| formula | space group | system | method | calculated band gap [eV] |
|---|---|---|---|---|
| AlMnV₄(110) | P4/mmm | 8.4 Å thick film | r2SCAN meta-GGA | 0.00 |